Calculated properties

Compound; Symmetry; System; Method; Result
CrB-type tungsten monoboride; -; ε_[010] = +2.4%, uniaxial; optB88-vdW; "average DOS within approximately ±0.2 eV of the Fermi level 0.418 states/eV per atom; average Fermi velocity 6.579 10⁵ m/s; E(ε) − E(0) 5.283 meV per atom; stress along the uniaxial loading direction (positive for tension) 6.478 GPa"
BiAlBa₂O₆; Fm-3m, no. 225; -; hybrid DFT (HSE06); formation enthalpy -2.29 eV atom⁻¹